Task: estimate the r2SCANh result for a Se atom occupying a S lattice site (site 3 of 3) in α-gadolinium sesquisulfide (substituted fraction x = 1/24).
Answer: theoretical widest gap near the Fermi level 1.164 eV, theoretical gap between filled and empty levels 1.164 eV, net spin moment of the cell 112 μB and largest spin moment on one atom 7.019 μB
Measurements on undoped Gd2S3 (phase not stated) find a band gap of 2.55 eV.

Task: estimate the DFT-LDA result for a Si atom occupying an Al lattice site (site 2 of 2) in InAl2N3 [R3] (substituted fraction x = 1/8).
Answer: theoretical widest gap near the Fermi level 1.867 eV and theoretical gap between filled and empty levels 0.000 eV

Task: estimate the HSE result for In substituting for Si in BaSi2 [P4332] (1 in 16).
Answer: theoretical widest gap near the Fermi level 0.216 eV and theoretical gap between filled and empty levels 0.000 eV
In the lab, undoped BaSi2 (orthorhombic BaSi2 type, Pnma) shows a band gap of 1.3 eV (300 K, indirect).

Q: What does HSE give for a Ge atom occupying a Sb lattice site in CaZnSbH [R-3m] (substituted fraction x = 1/8)?
A: The theoretical widest gap near the Fermi level is 0.821 eV and the theoretical gap between filled and empty levels is 0.000 eV.